V adatom on Au(100)
functional: r2SCAN+rVV10
shortest interatomic distance to Au at the top of the lowest hopping barrier: 2.52 Å
height above the topmost atom of the clean surface at the saddle point of the lowest-barrier hop: 1.84 Å
atoms-in-molecules (AIM) charge at the saddle point of the minimum-barrier hop: 0.97 e
unsigned Hirshfeld spin moment of the adatom in the transition state for the easiest hop: 3.22 Bohr magnetons